DFT-r2SCAN run on Pt2STe, sheet, +0.5% uniaxial strain along a shortest lattice vector (remark: doubtful) finished: work function φ = 4.71 eV
PBE+SOC run on ZrSnSe4, nanosheet, isotropic in-plane strain of -1.6% finished: work function φ = 5.65 eV
DFT-PBEsol run on Nb2W2MoS10, nanosheet finished: work function φ = 5.87 eV
DFT-r2SCAN run on VWMoS6, nanosheet finished: work function φ = 5.90 eV
DFT-PBE run on NiSe, nanosheet finished: work function φ = 4.64 eV
DFT-PBEsol run on TiZrPTe2, nanosheet, uniaxially strained in-plane by +1.2%, normal to a shortest lattice vector finished: work function φ = 5.05 eV
rVV10 run on AgF2, sheet finished: work function φ = 7.08 eV
DFT-HSE06 run on Si, nanosheet (remark: doubtful) finished: work function φ = 4.65 eV
DFT-PBE run on WNbSSe3, nanosheet (remark: doubtful) finished: work function φ = 5.37 eV
DFT-PBEsol run on Fe2SbPSe6, sheet (remark: doubtful) finished: work function φ = 4.49 eV
DFT (LDA) run on WNbS3Se, nanosheet (remark: doubtful) finished: work function φ = 6.08 eV
DFT-PBEsol run on HfVTe4, nanosheet finished: work function φ = 4.83 eV
DFT-PBEsol run on AuC12, nanosheet finished: work function φ = 4.60 eV
r2SCAN+rVV10 run on VPtS2Se2, nanosheet finished: work function φ = 5.87 eV
DFT (LDA) run on Ga2Se2Te, nanosheet (remark: doubtful) finished: work function φ = 5.52 eV
DFT (LDA) run on MoReTe4, sheet finished: work function φ = 4.63 eV
DFT-PBEsol run on CdCu3O4, nanosheet (remark: doubtful) finished: work function φ = 5.10 eV
PW91 run on AlInSeTe2, nanosheet (remark: doubtful) finished: work function φ = 5.13 eV
DFT-PBEsol run on HfSnS2Se2, nanosheet finished: work function φ = 6.11 eV
DFT-HSE06 run on TiZrSe2Te2, sheet (remark: doubtful: this k-mesh is coarse for a metal) finished: work function φ = 4.80 eV
DFT-PBEsol run on RuCrCl6, nanosheet finished: work function φ = 6.00 eV
DFT-PBEsol run on VGe2As, sheet, +1% biaxial strain in its plane (remark: doubtful) finished: work function φ = 4.44 eV
DFT (LDA) run on ZrSeTe, nanosheet, uniaxially strained in-plane by +2%, normal to a shortest lattice vector finished: work function φ = 5.16 eV
DFT-PBEsol run on HfMoS4, nanosheet finished: work function φ = 6.19 eV